Computed values

Compound; Space group; Functional; Remark; Magnetic moment [μ_B/atom]
Mg24InAl15N32; P1; r²SCANh; -; 0.00
Hg2CdZnS4; I-42m; HSE06+D3; -; 0.00
BaAg2Ga; R-3m; r²SCAN; -; 0.00
Sr3LaV3O10; P4/mmm; r²SCAN; the magnetic order is undecided; 0.05
ScNbN2; P63/mmc; HSE; -; 0.00
Sc6SbSe4; Cmcm; r²SCAN+rVV10; -; 0.04
AgGa2AsSe2; Cc; r²SCAN+rVV10; -; 0.00
Ag16Be7MnGe8S32; I-4; r²SCANh; the magnetic order is undecided; 0.08